Relaxed structures from a DFT study of interstitial H near the interface of pseudomorphic In0.5Ga0.5P on GaAs(001)

They can include metastable forms and reference structures, such as a clean host or a free molecule. Learned potentials proposed many of the starting structures, and made any amorphous part.

A periodic cell (As48Ga76HIn20P48, charge -1), relaxed in r2SCAN:
193
Lattice="11.3359 0 0 0 11.3359 0 0 0 33.8213" pbc="T T T"
Ga 2.832 2.834 0.628
Ga 8.5 2.835 0.625
Ga 2.829 8.499 0.625
Ga 8.498 8.503 0.629
Ga 5.666 0.002 0.658
Ga 11.334 0.003 0.662
Ga 0.002 5.672 0.658
Ga 5.668 5.67 0.661
As 9.932 4.231 2.047
As 4.261 9.895 2.046
As 1.405 1.44 2.058
As 7.072 1.44 2.054
As 4.259 4.232 2.053
As 1.403 7.109 2.059
As 7.072 7.107 2.058
As 9.928 9.899 2.054
Ga 8.5 0.001 3.456
Ga -0.001 2.843 3.496
Ga 5.665 2.837 3.492
Ga 2.834 5.668 3.461
Ga 8.515 5.671 3.452
Ga 5.658 8.502 3.496
Ga 11.33 8.507 3.503
Ga 2.83 11.322 3.452
As 4.243 1.4 4.871
As 9.913 1.414 4.884
As 1.402 4.277 4.889
As 7.098 4.261 4.871
As 4.227 7.096 4.889
As 9.919 7.076 4.894
As 1.423 9.921 4.894
As 7.084 9.927 4.884
Ga 5.667 0.003 6.31
Ga 11.334 0 6.306
Ga 2.816 2.827 6.27
Ga 8.498 2.835 6.306
Ga 5.674 5.685 6.273
Ga 8.502 8.503 6.303
Ga 0.052 5.74 6.361
Ga 2.761 8.45 6.357
As 4.296 4.204 7.621
As 1.416 1.422 7.72
As 7.102 1.401 7.724
As 9.921 4.267 7.695
As 7.08 7.087 7.72
As 4.233 9.916 7.695
As 9.934 9.902 7.719
As 1.537 6.966 7.846
Ga 5.663 2.838 9.126
Ga 11.302 2.832 9.118
Ga 8.51 5.665 9.14
Ga 0.053 8.448 9.072
Ga 5.669 8.535 9.118
Ga 2.837 11.327 9.14
Ga 8.518 11.32 9.131
Ga 3.255 5.246 9.559
As 4.245 1.414 10.549
H 4.211 4.29 10.505
As 7.088 4.255 10.549
As 9.915 7.114 10.54
As 1.388 9.921 10.54
As 9.91 1.415 10.555
As 1.312 4.218 10.595
As 4.282 7.19 10.595
As 7.087 9.926 10.555
Ga -0.001 0.007 11.968
Ga 5.656 0.002 11.96
Ga 8.499 2.845 11.964
Ga 2.821 2.851 11.957
Ga 5.651 5.681 11.954
Ga 11.29 5.69 11.975
Ga 2.812 8.547 11.979
Ga 8.494 8.502 11.972
As 1.427 1.401 13.4
As 7.08 1.417 13.384
As 4.237 4.268 13.398
As 9.901 4.262 13.406
As 1.417 7.081 13.384
As 7.098 7.071 13.401
As 4.243 9.94 13.406
As 9.908 9.932 13.386
Ga 2.826 0.003 14.841
Ga 8.494 0.007 14.818
Ga 0.001 2.828 14.777
Ga 5.657 2.844 14.781
Ga 2.831 5.671 14.828
Ga 8.498 5.675 14.841
Ga 5.673 8.5 14.777
Ga 11.332 8.505 14.777
As 4.26 1.445 16.229
As 9.924 1.443 16.222
As 1.397 4.232 16.223
As 7.066 4.231 16.229
As 4.259 7.114 16.223
As 9.934 7.113 16.23
As 1.399 9.893 16.23
As 7.068 9.903 16.222
Ga 5.665 0.004 17.621
Ga 11.33 0.003 17.618
Ga 5.661 5.672 17.62
Ga 11.335 5.67 17.623
Ga 2.83 2.841 17.653
Ga 8.497 2.837 17.654
Ga 2.831 8.503 17.656
Ga 8.499 8.508 17.651
P 1.468 1.335 18.95
P 7.137 7.004 18.95
P 7.138 1.334 18.954
P 4.19 4.341 18.955
P 9.859 4.339 18.953
P 1.472 7 18.956
P 4.192 10.007 18.953
P 9.859 10.008 18.953
Ga 2.83 0.004 20.383
Ga 8.499 0.003 20.386
In 5.664 2.837 20.362
In 11.333 2.836 20.362
Ga 2.831 5.67 20.389
Ga 8.498 5.672 20.383
In 5.665 8.505 20.362
In 11.333 8.505 20.361
P 4.117 1.434 21.793
P 9.786 1.434 21.794
P 1.544 4.237 21.795
P 7.212 4.239 21.793
P 4.119 7.102 21.795
P 9.785 7.102 21.792
P 1.545 9.907 21.792
P 7.213 9.906 21.794
In 5.665 0.003 23.198
In 11.334 0.002 23.198
Ga 2.831 2.836 23.223
Ga 8.499 2.837 23.221
In 5.666 5.67 23.199
In 11.333 5.67 23.198
Ga 2.832 8.505 23.222
Ga 8.499 8.504 23.222
P 1.532 1.419 24.631
P 7.2 1.419 24.63
P 4.132 4.252 24.631
P 9.799 4.253 24.631
P 1.532 7.087 24.63
P 7.2 7.087 24.631
P 4.131 9.921 24.631
P 9.8 9.92 24.631
Ga 2.832 0.001 26.045
Ga 8.5 0.002 26.044
Ga 2.832 5.67 26.044
Ga 8.5 5.67 26.045
In 5.666 2.836 26.059
In 11.334 2.836 26.058
In 5.666 8.504 26.058
In 11.334 8.504 26.058
P 4.132 1.406 27.469
P 9.8 1.406 27.468
P 1.532 4.265 27.469
P 7.201 4.265 27.469
P 4.132 7.074 27.469
P 9.8 7.074 27.469
P 1.532 9.933 27.469
P 7.2 9.933 27.469
In 5.666 0.001 28.919
In 11.334 0.002 28.919
Ga 2.832 2.835 28.866
Ga 8.5 2.835 28.867
In 5.667 5.67 28.918
In 11.335 5.67 28.92
Ga 2.832 8.503 28.867
Ga 8.5 8.503 28.867
P 1.547 1.445 30.306
P 7.215 1.445 30.306
P 4.119 4.225 30.304
P 9.786 4.226 30.306
P 1.547 7.113 30.307
P 7.214 7.113 30.306
P 4.118 9.893 30.307
P 9.786 9.893 30.305
Ga 2.832 0.001 31.706
Ga 8.501 0.001 31.705
Ga 2.834 5.668 31.705
Ga 8.501 5.67 31.706
In 5.666 2.836 31.753
In 11.335 2.836 31.754
In 5.666 8.503 31.754
In 11.334 8.504 31.754
P 4.188 1.328 33.147
P 9.856 1.327 33.147
P 1.478 4.343 33.147
P 7.144 4.343 33.147
P 4.188 6.994 33.147
P 9.855 6.996 33.148
P 1.476 10.011 33.148
P 7.145 10.011 33.147

A periodic cell (As48Ga76HIn20P48, charge -1), relaxed in r2SCAN:
193
Lattice="11.3359 0 0 0 11.3359 0 0 0 33.8213" pbc="T T T"
Ga 2.837 2.84 0.628
Ga 8.504 2.838 0.628
Ga 2.835 8.507 0.628
Ga 8.503 8.506 0.628
Ga 0.002 0.005 0.659
Ga 5.67 0.006 0.662
Ga 0.003 5.673 0.662
Ga 5.67 5.673 0.656
As 1.408 1.444 2.055
As 7.077 1.444 2.059
As 4.267 4.237 2.054
As 9.933 4.234 2.057
As 1.408 7.113 2.059
As 7.073 7.109 2.054
As 4.264 9.903 2.057
As 9.933 9.903 2.055
Ga 2.836 0.007 3.457
Ga 8.508 0.004 3.458
Ga 0.004 2.839 3.498
Ga 5.672 2.844 3.497
Ga 2.841 5.675 3.456
Ga 8.501 5.672 3.454
Ga 0.001 8.51 3.5
Ga 5.669 8.504 3.495
As 4.249 1.419 4.883
As 9.92 1.414 4.891
As 1.429 4.265 4.883
As 7.096 4.263 4.892
As 4.248 7.087 4.892
As 9.91 7.084 4.883
As 1.424 9.936 4.891
As 7.094 9.925 4.883
Ga 0.007 0.01 6.321
Ga 5.676 0.008 6.297
Ga 2.846 2.849 6.311
Ga 8.502 2.829 6.318
Ga 0.005 5.679 6.298
Ga 5.671 5.673 6.313
Ga 2.827 8.505 6.317
Ga 8.503 8.506 6.315
As 1.427 1.431 7.728
As 7.079 1.411 7.719
As 4.261 4.261 7.721
As 9.938 4.255 7.706
As 1.407 7.084 7.719
As 7.087 7.092 7.732
As 4.254 9.938 7.706
As 9.923 9.924 7.727
Ga 8.501 0.005 9.147
Ga 8.545 5.682 9.137
Ga 0.003 8.504 9.146
Ga 5.68 8.547 9.136
Ga 2.846 0.01 9.154
Ga 0.007 2.849 9.153
Ga 5.679 2.854 9.165
Ga 2.853 5.682 9.166
As 7.193 4.211 10.522
As 4.21 7.2 10.522
As 4.26 1.419 10.57
As 9.934 1.414 10.56
As 1.415 4.26 10.569
H 4.331 4.338 10.607
As 9.919 7.11 10.575
As 1.408 9.934 10.56
As 7.105 9.918 10.575
Ga 5.277 5.282 11.58
Ga 2.841 2.844 11.998
Ga 8.546 2.829 11.995
Ga 11.329 5.67 11.974
Ga 8.435 8.437 12.04
Ga 2.826 8.549 11.996
Ga 5.668 11.33 11.974
Ga 11.318 11.321 11.984
As 6.948 6.935 13.267
As 1.406 1.395 13.394
As 7.093 1.415 13.394
As 9.918 4.276 13.418
As 1.425 7.082 13.395
As 4.261 9.932 13.419
As 9.889 9.906 13.388
As 4.205 4.224 13.496
Ga 5.721 8.444 14.731
Ga 2.829 0.002 14.834
Ga 0.001 2.831 14.789
Ga 5.681 2.825 14.822
Ga 8.443 5.726 14.774
Ga 11.326 8.5 14.786
Ga 8.497 11.329 14.829
Ga 2.822 5.685 14.869
As 4.261 1.429 16.241
As 9.925 1.439 16.226
As 1.391 4.228 16.242
As 7.088 4.241 16.227
As 4.273 7.127 16.228
As 9.915 7.1 16.214
As 1.401 9.893 16.227
As 7.062 9.882 16.213
Ga 11.332 -0.001 17.62
Ga 5.664 5.667 17.616
Ga 11.316 5.669 17.622
Ga 8.501 8.503 17.644
Ga 5.665 11.318 17.622
Ga 2.833 2.836 17.66
Ga 8.499 2.838 17.655
Ga 2.835 8.503 17.656
P 7.138 1.327 18.949
P 1.467 6.998 18.95
P 1.47 1.331 18.955
P 4.194 4.338 18.956
P 9.856 4.335 18.963
P 7.139 7.001 18.951
P 4.191 10.001 18.963
P 9.859 10.004 18.952
Ga 2.831 0.001 20.388
Ga 8.499 0 20.383
In 5.667 2.831 20.359
In 11.334 2.834 20.364
Ga 2.829 5.669 20.383
Ga 8.495 5.67 20.387
In 5.667 8.497 20.364
In 11.333 8.502 20.36
P 4.118 1.434 21.796
P 9.785 1.431 21.795
P 1.546 4.237 21.796
P 7.211 4.235 21.796
P 4.117 7.099 21.796
P 9.786 7.101 21.795
P 1.544 9.904 21.796
P 7.213 9.905 21.795
In 5.666 0.001 23.197
In 11.333 0.001 23.198
Ga 2.833 2.836 23.223
Ga 8.5 2.835 23.222
In 5.664 5.667 23.199
In 11.334 5.67 23.197
Ga 2.832 8.503 23.222
Ga 8.5 8.504 23.222
P 1.532 1.418 24.633
P 7.2 1.418 24.633
P 4.132 4.252 24.635
P 9.8 4.252 24.633
P 1.532 7.086 24.633
P 7.2 7.086 24.632
P 4.132 9.92 24.633
P 9.8 9.92 24.634
Ga 2.833 0.002 26.045
Ga 8.501 0.002 26.045
Ga 2.832 5.67 26.046
Ga 8.501 5.67 26.044
In -0.001 2.836 26.058
In 5.667 2.836 26.059
In -0.001 8.504 26.059
In 5.667 8.504 26.058
P 4.133 1.407 27.471
P 9.801 1.407 27.471
P 1.533 4.265 27.472
P 7.201 4.265 27.472
P 4.133 7.076 27.472
P 9.801 7.075 27.471
P 1.533 9.933 27.471
P 7.201 9.933 27.471
In 0 0.003 28.919
In 5.668 0.003 28.918
Ga 2.834 2.837 28.868
Ga 8.502 2.837 28.868
In 0 5.671 28.918
In 5.668 5.671 28.919
Ga 2.834 8.505 28.868
Ga 8.502 8.505 28.868
P 1.549 1.447 30.31
P 7.216 1.446 30.309
P 4.12 4.228 30.309
P 9.788 4.228 30.309
P 1.548 7.115 30.309
P 7.216 7.115 30.31
P 4.12 9.896 30.309
P 9.788 9.895 30.309
Ga 2.836 0.004 31.707
Ga 8.503 0.004 31.706
Ga 2.834 5.672 31.706
Ga 8.504 5.672 31.707
In 0.002 2.839 31.754
In 5.669 2.838 31.753
In 0.001 8.506 31.754
In 5.669 8.507 31.754
P 9.859 1.331 33.15
P 7.149 4.345 33.149
P 4.189 7 33.149
P 1.48 10.014 33.15
P 4.191 1.331 33.151
P 1.48 4.347 33.151
P 9.859 6.998 33.151
P 7.148 10.014 33.151

A periodic cell (As48Ga76HIn20P48, net moment 1 μB), relaxed in r2SCAN:
193
Lattice="11.3359 0 0 0 11.3359 0 0 0 33.8213" pbc="T T T"
Ga 2.839 2.841 0.619
Ga 8.507 2.841 0.622
Ga 2.839 8.509 0.622
Ga 8.507 8.509 0.621
Ga 0.005 0.007 0.655
Ga 5.673 0.007 0.655
Ga 0.005 5.675 0.655
Ga 5.672 5.675 0.655
As 1.412 1.447 2.054
As 7.079 1.446 2.055
As 4.266 4.236 2.053
As 9.935 4.237 2.056
As 1.411 7.114 2.055
As 7.079 7.114 2.054
As 4.268 9.905 2.056
As 9.935 9.905 2.054
Ga 2.84 0.01 3.448
Ga 8.509 0.008 3.449
Ga 2.839 5.675 3.447
Ga 8.508 5.677 3.448
Ga 0.007 2.842 3.49
Ga 5.672 2.842 3.488
Ga 0.005 8.512 3.49
Ga 5.675 8.51 3.49
As 4.253 1.417 4.887
As 9.923 1.417 4.885
As 1.427 4.269 4.887
As 7.093 4.267 4.881
As 4.252 7.083 4.883
As 9.919 7.088 4.885
As 1.427 9.939 4.884
As 7.097 9.935 4.886
Ga 0.011 0.013 6.309
Ga 5.674 0.005 6.305
Ga 2.839 2.843 6.3
Ga 8.508 2.843 6.292
Ga 0.002 5.677 6.304
Ga 5.676 5.677 6.303
Ga 2.843 8.513 6.293
Ga 8.51 8.513 6.303
As 1.426 1.433 7.725
As 7.099 1.424 7.713
As 4.262 4.257 7.719
As 9.916 4.26 7.712
As 1.419 7.104 7.712
As 7.09 7.097 7.719
As 4.256 9.922 7.717
As 9.929 9.928 7.722
Ga 2.851 0.015 9.144
Ga 8.514 0.011 9.142
Ga 5.696 2.849 9.128
Ga 0.003 2.852 9.138
Ga 2.859 5.703 9.119
Ga 8.508 5.679 9.134
Ga 0.012 8.519 9.143
Ga 5.676 8.513 9.134
As 4.316 1.403 10.542
As 1.398 4.322 10.532
As 9.928 1.431 10.561
As 7.094 4.262 10.557
As 4.263 7.101 10.559
As 9.922 7.101 10.552
As 1.426 9.934 10.561
As 7.099 9.918 10.554
H 1.631 1.883 10.756
Ga 2.764 2.745 11.904
Ga 0.005 0.008 11.986
Ga 8.505 2.84 11.976
Ga 5.654 5.655 11.974
Ga 11.322 5.701 11.991
Ga 2.837 8.512 11.976
Ga 8.498 8.496 11.977
Ga 5.699 11.327 11.981
As 4.204 4.224 13.348
As 7.099 1.414 13.398
As 9.916 4.263 13.394
As 1.428 7.09 13.398
As 7.082 7.068 13.389
As 4.252 9.932 13.393
As 9.908 9.923 13.391
As 1.41 1.388 13.451
Ga 5.649 2.836 14.768
Ga 11.327 2.843 14.809
Ga 2.836 5.654 14.815
Ga 8.497 5.667 14.832
Ga 5.668 8.499 14.787
Ga 11.332 8.506 14.791
Ga 8.504 11.334 14.835
Ga 2.845 11.322 14.859
As 4.269 1.441 16.23
As 9.925 1.438 16.232
As 1.407 4.234 16.229
As 7.061 4.225 16.213
As 4.261 7.098 16.215
As 9.929 7.106 16.224
As 1.402 9.888 16.235
As 7.072 9.894 16.223
Ga 0.001 0.001 17.63
Ga 5.667 5.667 17.621
Ga 11.334 5.67 17.627
Ga 5.671 11.334 17.628
Ga 2.835 2.835 17.66
Ga 8.49 2.833 17.657
Ga 2.834 8.49 17.659
Ga 8.501 8.502 17.658
P 9.858 4.335 18.947
P 7.139 6.999 18.949
P 4.194 10 18.948
P 1.474 1.334 18.953
P 7.139 1.331 18.955
P 4.196 4.337 18.952
P 1.471 6.997 18.956
P 9.863 10.003 18.952
Ga 8.503 0 20.39
In 5.667 2.835 20.369
In 11.333 2.836 20.365
Ga 2.834 5.666 20.39
Ga 8.501 5.668 20.386
In 0 8.503 20.369
In 5.668 8.502 20.366
Ga 2.835 11.334 20.387
P 4.12 1.43 21.792
P 9.789 1.432 21.793
P 1.546 4.236 21.793
P 7.216 4.238 21.792
P 4.121 7.1 21.793
P 9.787 7.099 21.792
P 1.549 9.906 21.793
P 7.215 9.905 21.792
In 0.002 0.002 23.201
In 5.669 0.001 23.201
Ga 2.834 2.834 23.223
Ga 8.503 2.836 23.224
In 0.001 5.67 23.201
In 5.669 5.67 23.201
Ga 2.835 8.503 23.224
Ga 8.502 8.503 23.223
P 1.535 1.419 24.631
P 7.203 1.419 24.63
P 4.134 4.252 24.629
P 9.803 4.253 24.631
P 1.535 7.088 24.63
P 7.203 7.087 24.631
P 4.135 9.92 24.631
P 9.803 9.92 24.63
Ga 2.836 0.003 26.045
Ga 8.504 0.003 26.044
Ga 2.836 5.67 26.044
Ga 8.504 5.671 26.045
In 0.002 2.837 26.059
In 5.669 2.837 26.058
In 0.002 8.505 26.058
In 5.67 8.505 26.059
P 4.136 1.408 27.47
P 9.804 1.408 27.469
P 1.536 4.267 27.469
P 7.204 4.266 27.469
P 4.136 7.076 27.469
P 9.804 7.076 27.469
P 1.536 9.934 27.469
P 7.204 9.935 27.469
In 0.003 0.004 28.917
In 5.671 0.004 28.917
Ga 2.837 2.838 28.866
Ga 8.505 2.838 28.865
In 0.003 5.672 28.917
In 5.671 5.672 28.917
Ga 2.837 8.506 28.865
Ga 8.505 8.506 28.866
P 1.551 1.448 30.308
P 7.22 1.448 30.307
P 4.123 4.229 30.308
P 9.79 4.229 30.307
P 1.551 7.116 30.307
P 7.219 7.116 30.307
P 4.123 9.897 30.307
P 9.791 9.897 30.308
Ga 2.838 0.005 31.702
Ga 8.506 0.006 31.703
In 0.004 2.84 31.748
In 5.672 2.84 31.749
Ga 2.838 5.674 31.703
Ga 8.506 5.673 31.703
In 0.004 8.508 31.749
In 5.672 8.508 31.749
P 4.194 1.332 33.149
P 9.862 1.333 33.149
P 1.482 4.348 33.149
P 7.151 4.347 33.149
P 4.194 7.001 33.149
P 9.862 7.001 33.149
P 1.483 10.015 33.149
P 7.15 10.015 33.149

A periodic cell (As48Ga76HIn20P48, net moment 1 μB), relaxed in r2SCAN:
193
Lattice="11.3359 0 0 0 11.3359 0 0 0 33.8213" pbc="T T T"
Ga 5.668 0 0.648
Ga 2.837 2.831 0.62
Ga 8.505 2.832 0.621
Ga 2.836 8.499 0.62
Ga 8.505 8.499 0.619
Ga 0.002 5.666 0.65
Ga 5.671 5.666 0.655
Ga 0.002 11.333 0.655
As 7.072 1.437 2.049
As 4.264 9.899 2.049
As 1.411 1.435 2.054
As 4.266 4.224 2.054
As 9.936 4.228 2.051
As 1.407 7.102 2.051
As 7.078 7.105 2.054
As 9.932 9.893 2.053
Ga 2.835 5.661 3.444
Ga 8.508 5.665 3.445
Ga 2.837 11.331 3.448
Ga 8.497 11.333 3.439
Ga 0.007 2.833 3.486
Ga 5.673 2.831 3.49
Ga 0.003 8.496 3.487
Ga 5.672 8.507 3.481
As 4.249 1.406 4.886
As 9.909 1.409 4.866
As 1.428 4.253 4.889
As 7.096 4.259 4.882
As 4.247 7.082 4.866
As 9.918 7.073 4.887
As 1.422 9.921 4.882
As 7.093 9.924 4.885
Ga 2.841 2.827 6.31
Ga 8.516 2.835 6.293
Ga 0.005 5.663 6.306
Ga 5.67 5.683 6.282
Ga 2.833 8.488 6.293
Ga 8.505 8.499 6.301
Ga 5.67 11.334 6.303
Ga 11.321 11.334 6.282
As 1.399 1.396 7.698
As 7.113 1.404 7.71
As 9.931 4.242 7.725
As 4.275 4.267 7.698
As 1.423 7.076 7.725
As 7.091 7.079 7.716
As 4.266 9.889 7.709
As 9.927 9.911 7.716
Ga 0.015 2.824 9.144
Ga 5.745 2.876 9.092
Ga 2.844 5.653 9.144
Ga 8.514 5.669 9.136
Ga -0.001 8.49 9.136
Ga 5.68 8.487 9.141
Ga 2.791 11.259 9.092
Ga 8.517 11.324 9.142
H 3.126 2.541 9.495
As 4.081 1.588 10.39
As 9.923 1.419 10.56
As 1.401 4.264 10.575
As 7.107 4.258 10.571
As 4.252 7.084 10.56
As 9.909 7.097 10.56
As 1.406 9.894 10.57
As 7.081 9.92 10.553
Ga 5.659 0.011 11.96
Ga 11.333 0 11.975
Ga 8.512 2.832 11.991
Ga 5.668 5.671 11.975
Ga 11.32 5.684 11.972
Ga 2.836 8.493 11.991
Ga 8.494 8.51 11.979
Ga 2.786 2.882 12.065
As 1.405 1.397 13.424
As 7.085 1.412 13.394
As 4.259 4.276 13.424
As 9.914 4.266 13.401
As 1.416 7.076 13.401
As 7.087 7.081 13.396
As 4.242 9.934 13.393
As 9.91 9.931 13.396
Ga 8.5 0.005 14.837
Ga 5.676 2.833 14.803
Ga 11.325 2.839 14.807
Ga 8.498 5.671 14.838
Ga 5.664 8.506 14.791
Ga 11.333 8.506 14.793
Ga 2.835 11.329 14.848
Ga 2.83 5.68 14.851
As 4.262 1.44 16.232
As 9.925 1.442 16.238
As 1.404 4.23 16.234
As 7.074 4.232 16.235
As 4.262 7.115 16.237
As 9.929 7.11 16.229
As 1.401 9.896 16.235
As 7.071 9.899 16.227
Ga -0.001 0.003 17.634
Ga 5.668 0.001 17.632
Ga 5.666 5.67 17.634
Ga 11.333 5.671 17.632
Ga 2.833 2.835 17.667
Ga 8.499 2.837 17.671
Ga 2.832 8.505 17.671
Ga 8.5 8.505 17.663
P 1.473 1.334 18.959
P 7.138 1.333 18.959
P 4.194 4.337 18.959
P 9.863 4.339 18.959
P 1.471 7.002 18.959
P 7.14 7.003 18.956
P 4.194 10.007 18.959
P 9.861 10.005 18.956
Ga 2.834 0.002 20.395
Ga 8.501 0.001 20.394
In -0.001 2.836 20.374
In 5.666 2.835 20.375
Ga 2.832 5.669 20.394
Ga 8.501 5.671 20.394
In 5.667 8.504 20.373
In 11.334 8.504 20.373
P 4.12 1.432 21.799
P 9.788 1.432 21.797
P 1.547 4.238 21.799
P 7.216 4.239 21.797
P 4.12 7.1 21.797
P 9.787 7.1 21.798
P 1.547 9.906 21.797
P 7.215 9.906 21.798
In 0 0.001 23.205
In 5.668 0.001 23.206
Ga 2.833 2.835 23.229
Ga 8.502 2.835 23.227
In -0.001 5.669 23.205
In 5.668 5.669 23.205
Ga 2.833 8.503 23.227
Ga 8.502 8.503 23.228
P 1.534 1.417 24.634
P 7.203 1.418 24.634
P 4.134 4.251 24.634
P 9.802 4.251 24.634
P 1.534 7.086 24.634
P 7.202 7.086 24.634
P 4.134 9.918 24.634
P 9.802 9.919 24.634
Ga 2.834 0 26.048
Ga 8.502 0 26.047
Ga 2.834 5.668 26.047
Ga 8.502 5.668 26.047
In 0 2.834 26.062
In 5.669 2.834 26.062
In 0 8.502 26.062
In 5.668 8.502 26.061
P 4.135 1.404 27.471
P 9.803 1.404 27.471
P 1.535 4.263 27.471
P 7.203 4.263 27.471
P 4.135 7.072 27.471
P 9.803 7.072 27.471
P 1.535 9.93 27.471
P 7.203 9.931 27.471
In 0.001 -0.001 28.918
In 5.669 -0.001 28.919
Ga 2.835 2.833 28.867
Ga 8.503 2.833 28.867
In 0.001 5.667 28.919
In 5.669 5.668 28.918
Ga 2.835 8.501 28.867
Ga 8.503 8.501 28.867
P 1.549 1.442 30.307
P 7.218 1.442 30.308
P 4.121 4.224 30.307
P 9.789 4.223 30.308
P 1.55 7.11 30.308
P 7.218 7.11 30.308
P 4.121 9.891 30.308
P 9.789 9.891 30.308
In 0.002 2.832 31.749
In 5.67 2.834 31.748
Ga 2.836 5.666 31.703
Ga 8.503 5.667 31.702
In 0.002 8.501 31.748
In 5.67 8.5 31.749
Ga 2.835 11.334 31.701
Ga 8.504 11.335 31.703
P 4.191 1.326 33.144
P 9.86 1.324 33.149
P 1.482 4.338 33.148
P 7.149 4.34 33.149
P 4.192 6.992 33.149
P 9.86 6.993 33.147
P 1.48 10.007 33.149
P 7.148 10.008 33.148

A periodic cell (As48Ga76HIn20P48, net moment 1 μB), relaxed in r2SCAN:
193
Lattice="11.3359 0 0 0 11.3359 0 0 0 33.8213" pbc="T T T"
Ga 2.836 2.828 0.625
Ga 8.504 2.83 0.622
Ga 2.836 8.496 0.622
Ga 8.505 8.498 0.624
Ga 0.004 5.664 0.655
Ga 5.673 5.665 0.658
Ga 0.003 11.331 0.658
Ga 5.671 11.333 0.655
As 1.41 1.43 2.06
As 7.077 1.434 2.056
As 4.264 4.226 2.055
As 9.935 4.224 2.053
As 1.408 7.103 2.057
As 7.081 7.101 2.06
As 4.266 9.891 2.053
As 9.934 9.892 2.059
Ga 2.837 5.664 3.45
Ga 0.001 2.827 3.489
Ga 5.67 2.831 3.488
Ga 8.517 5.664 3.452
Ga 0.004 8.497 3.496
Ga 5.673 8.5 3.49
Ga 2.837 11.32 3.451
Ga 8.505 11.331 3.451
As 4.252 1.398 4.879
As 9.918 1.403 4.888
As 1.419 4.256 4.883
As 7.1 4.252 4.879
As 4.248 7.079 4.883
As 9.927 7.07 4.898
As 1.427 9.913 4.898
As 7.095 9.921 4.888
Ga 2.823 2.816 6.279
Ga 8.503 2.826 6.301
Ga 0.019 5.667 6.325
Ga 5.685 5.677 6.283
Ga 2.834 8.482 6.322
Ga 8.509 8.498 6.304
Ga 0.003 11.327 6.308
Ga 5.675 11.333 6.304
As 1.415 1.416 7.722
As 7.096 1.405 7.723
As 4.274 4.225 7.662
As 9.913 4.25 7.717
As 7.085 7.087 7.722
As 4.25 9.923 7.717
As 9.934 9.901 7.726
As 1.458 7.043 7.764
Ga 2.834 0.001 9.143
Ga 5.669 2.832 9.126
Ga 11.312 2.821 9.128
Ga 8.5 5.667 9.143
Ga 0.019 8.482 9.142
Ga 5.679 8.525 9.128
Ga 8.512 11.324 9.138
Ga 2.913 5.588 9.225
H 3.985 4.517 10.253
As 4.244 1.429 10.553
As 9.908 1.417 10.563
As 1.349 4.234 10.579
As 7.073 4.255 10.553
As 9.908 7.095 10.559
As 4.266 7.152 10.579
As 1.406 9.927 10.559
As 7.084 9.927 10.563
Ga 5.658 0.011 11.971
Ga 11.329 0.006 11.98
Ga 2.817 2.842 11.975
Ga 8.489 2.842 11.975
Ga 5.658 5.684 11.971
Ga 11.304 5.683 11.99
Ga 2.818 8.533 11.994
Ga 8.494 8.508 11.984
As 1.418 1.408 13.4
As 7.082 1.415 13.392
As 4.236 4.268 13.389
As 9.899 4.259 13.403
As 1.415 7.082 13.394
As 7.09 7.079 13.4
As 4.245 9.941 13.403
As 9.908 9.932 13.395
Ga 2.828 0.006 14.843
Ga 8.495 0.006 14.833
Ga 5.658 2.842 14.786
Ga 11.331 2.834 14.791
Ga 2.829 5.672 14.834
Ga 8.495 5.672 14.843
Ga 5.666 8.506 14.791
Ga 11.33 8.506 14.791
As 4.259 1.448 16.228
As 9.924 1.443 16.226
As 1.399 4.233 16.225
As 7.063 4.231 16.228
As 4.258 7.113 16.225
As 9.928 7.112 16.229
As 1.399 9.899 16.229
As 7.068 9.902 16.226
Ga 5.664 0.005 17.627
Ga 11.33 0.003 17.627
Ga 5.661 5.672 17.628
Ga 11.332 5.671 17.628
Ga 2.829 2.84 17.661
Ga 8.495 2.837 17.661
Ga 2.829 8.505 17.662
Ga 8.498 8.507 17.661
P 1.468 1.336 18.952
P 7.137 1.335 18.954
P 4.19 4.34 18.954
P 9.858 4.338 18.952
P 1.469 7.002 18.954
P 7.136 7.004 18.952
P 4.191 10.007 18.952
P 9.859 10.007 18.954
Ga 2.83 0.003 20.389
Ga 8.498 0.003 20.39
In 5.664 2.837 20.369
In 11.332 2.837 20.369
Ga 2.83 5.671 20.392
Ga 8.498 5.671 20.389
In 5.664 8.505 20.369
In 11.332 8.505 20.369
P 4.117 1.433 21.794
P 9.785 1.433 21.794
P 1.544 4.238 21.795
P 7.213 4.239 21.794
P 4.118 7.101 21.795
P 9.785 7.1 21.794
P 1.545 9.907 21.794
P 7.213 9.907 21.794
In 5.665 0.002 23.202
In 11.334 0.002 23.202
Ga 2.831 2.835 23.225
Ga 8.499 2.836 23.225
In 5.666 5.67 23.203
In 11.333 5.67 23.202
Ga 2.832 8.504 23.225
Ga 8.499 8.503 23.225
P 1.533 1.418 24.633
P 7.201 1.418 24.632
P 4.132 4.251 24.632
P 9.8 4.251 24.632
P 1.533 7.086 24.632
P 7.201 7.086 24.633
P 4.132 9.919 24.632
P 9.8 9.919 24.632
Ga 2.833 0 26.047
Ga 8.501 0 26.046
Ga 2.833 5.668 26.046
Ga 8.501 5.668 26.047
In 5.667 2.834 26.06
In 11.335 2.834 26.06
In 5.667 8.502 26.06
In 11.335 8.502 26.06
P 4.134 1.404 27.471
P 9.802 1.404 27.471
P 1.534 4.262 27.471
P 7.202 4.262 27.471
P 4.134 7.072 27.471
P 9.802 7.072 27.471
P 1.534 9.93 27.471
P 7.202 9.93 27.471
Ga 2.834 2.832 28.867
Ga 8.502 2.832 28.867
In 0.001 5.667 28.919
In 5.668 5.667 28.918
Ga 2.834 8.5 28.867
Ga 8.502 8.501 28.867
In 0 11.335 28.918
In 5.668 11.335 28.919
P 1.549 1.441 30.309
P 7.218 1.441 30.31
P 4.121 4.222 30.308
P 9.789 4.222 30.309
P 1.55 7.108 30.31
P 7.218 7.109 30.309
P 4.121 9.89 30.309
P 9.789 9.89 30.309
In 5.669 2.832 31.75
Ga 2.837 5.664 31.705
Ga 8.504 5.666 31.704
Ga 2.835 11.333 31.704
Ga 8.504 11.333 31.704
In 0.001 2.831 31.751
In 0.001 8.499 31.75
In 5.67 8.499 31.751
P 4.192 1.323 33.15
P 9.86 1.322 33.151
P 1.482 4.336 33.151
P 7.149 4.338 33.15
P 4.193 6.99 33.151
P 9.86 6.991 33.151
P 1.481 10.005 33.151
P 7.149 10.005 33.151
